CoBaS₂(010) surface (space group #2), top layer S, then Ba by r²SCAN → outward shift δz of outer S atoms with respect to mid-slab 0.01 Å
AlZn₂O₂N (space group #36), Va_N center by r2SCAN with HSE06 band edges (remark: further charges may be stable) → transition level ε(+3/+1) measured from the VBM 0.98 eV, transition level ε(+3/+1) measured down from the CBM 2.33 eV